When a surface Cl atom (bonded to Al, and to Zr of the adsorbate; 0.1 Å below the adsorbate-free surface's top heavy atom) beside the adsorbed product of the step O-H* + Zr(NMe2)4 → O-Zr(NMe2)3* + HNMe2 on chlorinated α-Al₂O₃(0001), with 5.1 terminal Cl and 5.1 bridging OH per nm² (coverage 0.73 per nm²) is calculated with r²SCAN ΔSCF on r²SCAN+rVV10 geometries (remark: its lab check passed, but had no case like this; the product may have lower forms), the core-level Cl 2p3/2 binding energy (from the vacuum level of the adsorbate-free surface, calibrated to one measured line) is 206.83 eV.
When a Cl atom (bonded to Al, and to Ru of the surface; one of 2 alike) of intact adsorbed AlMeCl2 on Ru(0001)-p(2×2)-O (θ = 1/4, hcp sites) (coverage 0.99 per nm²) is calculated with PBEsol ΔSCF on r²SCAN+rVV10 geometries (remark: its lab check passed, but had no case like this), the core-level Cl 2p3/2 binding energy (from the Fermi level, calibrated to one measured line) is 198.83 eV.
When a Cl atom (in Cl3Ti; bonded to Ti) of the adsorbed product of the step TiCl3* → TiCl2* + Cl* (earlier: TiCl4 dissociates at its bond to Cl) on clean monoclinic HfO₂(1̄11) surface (coverage 0.76 per nm²) is calculated with HSE06 ΔSCF on r²SCAN+rVV10 geometries (remark: its lab check passed, but had no case like this; the product may have lower forms), the core-level Cl 2p3/2 binding energy (from the vacuum level of the adsorbate-free surface, calibrated to one measured line) is 204.08 eV.
We ran r²SCAN ΔSCF on r²SCAN+rVV10 geometries on a Cl atom (bonded to B; accepting an H bond from O) of intact adsorbed BCl3 on hydroxylated monoclinic ZrO₂(1̄11) surface (4.5 bridging OH/nm²) (coverage 0.75 per nm²) (remark: its lab check passed, but had no case like this; a bond of the surface opens) and found that its core-level Cl 2p3/2 binding energy (from the vacuum level of the adsorbate-free surface, calibrated to one measured line) is 204.34 eV.
When a Cl atom (in CH3Cl3W; bonded to W; accepting an H bond from O; one of 3 alike) of the adsorbed product of the step O-WCl4* + AlMe3 → O-WMeCl3* + AlMe2Cl (earlier: WCl5 binds at O-H and loses Cl as HCl) on α-cristobalite SiO2(101) with 4.9 single silanols per nm² (coverage 0.61 per nm²) is calculated with HSE06 ΔSCF on r²SCAN+rVV10 geometries (remark: its lab check passed, but had no case like this; the product may have lower forms), the core-level Cl 2p3/2 binding energy (from the vacuum level of the adsorbate-free surface, calibrated to one measured line) is 204.50 eV.